DFT results

MgSc2Ge2 (P4/mbm) by LAK (remark: doubtful: it includes the strain energy of another functional's geometry) -> E_f -0.66 eV/atom
trigonal AsB4P2Sb (P3m1) by RPA@r2SCAN -> E_f -0.11 eV/atom
HfZrTaS6 (R3) by optB88-vdW -> E_f -1.64 eV/atom
monoclinic AlCo3Ge2Hf2W (Pm) by HSE06 (remark: doubtful: it includes the strain energy of another functional's geometry) -> E_f -0.17 eV/atom
rhombohedral Al4AsGa3P6 (R3m) by HSE06 -> E_f -0.63 eV/atom
Sc2PdAu (P4/mmm) by PBEsol -> E_f -0.86 eV/atom
cubic AuPt4U (F-43m) by PET-OMat-S (machine-learned potential) -> E_f -0.59 eV/atom
monoclinic CdGeNSr2 (P2_1/m) by HSE06 -> E_f -0.41 eV/atom
orthorhombic MgIn2O4 (magnesium indium oxide) (Cmce) by mBEEF (remark: doubtful: it includes the strain energy of another functional's geometry) -> E_f -1.98 eV/atom
tetragonal Fe2MnPt9 (P4/mmm) by AM05 (remark: not the ground state; doubtful: it includes the strain energy of another functional's geometry) -> E_f -0.21 eV/atom
monoclinic BrCsI6 (C2/m) by PBEsol -> E_f -0.67 eV/atom
hexagonal Ge6Ni6U (P6/mmm) by HSE06 (remark: doubtful) -> E_f -0.38 eV/atom
Co3In2B2 (Cmmm) by HSE06 (remark: doubtful) -> E_f 0.02 eV/atom
trigonal HfSe6SnZr (P312) by r2SCAN+rVV10 -> E_f -1.13 eV/atom
tetragonal CoIn5Y (P4/mmm) by PET-OMat-S (machine-learned potential) -> E_f -0.26 eV/atom
orthorhombic Cd2S3Sn (Immm) by AM05 -> E_f -0.51 eV/atom